- CoIr7 (space group Fm-3m, #225), (Co_Ir + Ir_Co) defect complex, charge: 0: r²SCAN energy to exchange two nearby atoms 0.28 eV
- triclinic CuWO4 (space group P-1), Cu and W on each other's sites, charge: 0: r²SCAN energy to exchange two nearby atoms 3.23 eV
- Y2MoO6 (space group C2/c, #15), (Mo_Y + Y_Mo) defect complex, charge: 0: r²SCAN energy to exchange two nearby atoms 2.51 eV
- CaNi2Si (space group P63/mmc, #194), (Ni_Si + Si_Ni) defect complex, charge: 0: r²SCAN energy to exchange two nearby atoms 1.53 eV
- TiSn4O10 (space group P-1, #2), (Sn_Ti + Ti_Sn) defect complex, charge: 0: r²SCAN energy to exchange two nearby atoms -0.14 eV
- hP12-WB2 (space group P63/mmc, #194), (B_W + W_B) defect complex, charge: 0: r²SCAN (remark: ends as another defect, in which an exchanged atom lies far from the site that it was given) energy to exchange two nearby atoms 5.62 eV
- Zn2Ti3O8 (space group C2/m, #12), (Ti_Zn + Zn_Ti) defect complex, charge: 0: r²SCAN energy to exchange two nearby atoms 0.90 eV
- Cu3TaSe3S (space group R3m, #160), (Cu_Ta + Ta_Cu) defect complex, charge: 0: r²SCAN energy to exchange two nearby atoms 3.34 eV
- CaLa5N6 (space group C2/m, #12), (Ca_La + La_Ca) defect complex, charge: 0: r²SCAN energy to exchange two nearby atoms -0.03 eV
- BiSb3S6 (space group P21/m, #11), (Bi_Sb + Sb_Bi) defect complex, charge: 0: r2SCAN+rVV10 energy to exchange two nearby atoms 0.14 eV
- 6H-ZnS (space group P63mc, #186), (S_Zn + Zn_S) defect complex, charge: 0: r²SCAN (remark: ends as another defect, in which an exchanged atom lies far from the site that it was given) energy to exchange two nearby atoms 7.63 eV
- Hf3ZrO8 (space group P1), Hf and Zr on each other's sites, charge: 0: r²SCAN energy to exchange two nearby atoms 0.00 eV